Q: What does r²SCAN give for platinum dialuminide (PtAl2) (Fm-3m) (fluorite-type structure, in shear on (110) along [1-10], other stresses relaxed) (remark: past the peak, where the crystal may have given way; past the first instability in r2SCAN)?
A: The separation of the neighboring aluminum atoms pulled apart most when sheared to 43.8% strain is 3.417 Å.

Task: estimate the r²SCAN result for titanium trialuminide (TiAl3) (I4/mmm) (D022 structure, in shear on (010) along [100], other stresses relaxed).
Answer: separation of the neighboring aluminum atoms pulled apart most when sheared to 17.5% strain 3.007 Å, separation of the neighboring aluminum atoms pulled apart most when sheared to 21% strain 3.079 Å, separation of the neighboring aluminum atoms pulled apart most when sheared to 24.5% strain 3.156 Å and separation of the neighboring aluminum atoms pulled apart most when sheared to 28% strain 3.237 Å